PBEsol run on K2Ag2TiS4 (C222) finished: calculated band gap = 1.55 eV
PBEsol run on Mg-Ti-Pd-In compound MgTiPdIn (P4mm) finished: calculated band gap = 0.00 eV